Computed values

Q: What does r2SCAN give for La$_{2}$IrGa (P2$_{1}$/m, monoclinic)?
A: The formation energy per atom is -0.74 eV per atom.

When Sb (amorphous, IV explosive) is measured, the formation enthalpy is 2.54 kcal/mol (298 K).
Q: What does r2SCAN+rVV10 give for antimony (Pmma, orthorhombic)?
A: The formation energy per atom is 0.04 eV per atom.

Task: estimate the r2SCAN result for La2MgNi16 (R3m).
Answer: formation energy per atom -0.14 eV per atom

Task: estimate the r2SCAN result for TiNbPtAl (Pmmm, orthorhombic).
Answer: formation energy per atom -0.68 eV per atom

Task: estimate the r2SCAN result for Sr2Pd3CuAl4 (P-4m2).
Answer: formation energy per atom -0.63 eV per atom

Task: estimate the r2SCAN result for La5Zn2Sn5 (C2/m).
Answer: formation energy per atom -0.78 eV per atom

Task: estimate the r2SCAN result for Ba2Au6Si3 (P-62m).
Answer: formation energy per atom -0.48 eV per atom

Q: What does r2SCAN give for LaPt$_{2}$SnSi (P4/nmm, tetragonal)?
A: The formation energy per atom is -1.09 eV per atom.

Q: What does r2SCAN+rVV10 give for In4BiTe2 (C2/m)?
A: The formation energy per atom is -0.16 eV per atom.

Task: estimate the r2SCAN result for Zr$_{6}$Cr$_{7}$ (C2/m, monoclinic).
Answer: formation energy per atom 0.13 eV per atom

Q: What does r2SCAN+rVV10 give for GdNpSe4 (Imm2)?
A: The formation energy per atom is -1.71 eV per atom.

Q: What does r2SCAN give for NiPd2B (Pmma)?
A: The formation energy per atom is -0.16 eV per atom.

Q: What does r2SCAN give for Sc$_{8}$Ni$_{2}$In (C2/m, monoclinic)?
A: The formation energy per atom is -0.23 eV per atom.

Task: estimate the r2SCAN result for RaMoN3 (C2/m).
Answer: formation energy per atom -0.63 eV per atom

Q: What does r2SCAN give for V4AsPN2 (P-6m2)?
A: The formation energy per atom is -0.93 eV per atom.

Task: estimate the r2SCAN result for Sr$_{2}$PdAgAl$_{4}$ (Amm2, orthorhombic).
Answer: formation energy per atom -0.46 eV per atom

Task: estimate the r2SCAN+rVV10 result for Na$_{3}$Tl$_{3}$SnCl$_{8}$ (R-3m, rhombohedral).
Answer: formation energy per atom -1.54 eV per atom

Q: What does r2SCAN give for Ca2MgZn16 (R3m)?
A: The formation energy per atom is -0.21 eV per atom.

Task: estimate the r2SCAN result for NH$_{4}$ScAs$_{2}$O$_{7}$ (P2$_{1}$/c, monoclinic).
Answer: formation energy per atom -1.54 eV per atom

Task: estimate the r2SCAN+rVV10 result for CsZnInI$_{4}$ (P2$_{1}$/m, monoclinic).
Answer: formation energy per atom -0.96 eV per atom

Task: estimate the r2SCAN+U+rVV10 result for RbMgMnBr$_{5}$ (C2/c, monoclinic).
Answer: formation energy per atom -1.57 eV per atom

Task: estimate the r2SCAN result for Mg4In2Ga (Cmcm).
Answer: formation energy per atom -0.06 eV per atom

Task: estimate the r2SCAN+rVV10 result for BaPd2As (I41/amd).
Answer: formation energy per atom -0.74 eV per atom

Task: estimate the r2SCAN result for Sr$_{3}$IrZn (Pmmn, orthorhombic).
Answer: formation energy per atom -0.21 eV per atom

Q: What does r2SCAN+rVV10 give for UTl4Te5 (I4/m, tetragonal)?
A: The formation energy per atom is -0.47 eV per atom.

Task: estimate the r2SCAN result for MgGa$_{3}$Al (Cmce, orthorhombic).
Answer: formation energy per atom 0.02 eV per atom

Task: estimate the r2SCAN result for La$_{6}$RuIr$_{2}$Pt (R3, rhombohedral).
Answer: formation energy per atom -0.69 eV per atom

Q: What does r2SCAN+rVV10 give for Na$_{2}$CuSnBr$_{6}$ (R3, rhombohedral)?
A: The formation energy per atom is -1.05 eV per atom.

Task: estimate the r2SCAN result for CaAu$_{3}$Ga$_{3}$ (P2$_{1}$/m, monoclinic).
Answer: formation energy per atom -0.46 eV per atom

Task: estimate the r2SCAN+U+rVV10 result for K$_{2}$CuMnBr$_{6}$ (I4/m, tetragonal).
Answer: formation energy per atom -1.28 eV per atom

Q: What does r2SCAN give for La$_{3}$GdO$_{4}$Br$_{4}$ (P4mm, tetragonal)?
A: The formation energy per atom is -3.25 eV per atom.

Q: What does r2SCAN give for ordered Mg$_{0.5}$Zn$_{0.5}$Ga$_{7}$ (Cmmm, orthorhombic)?
A: The formation energy per atom is 0.10 eV per atom.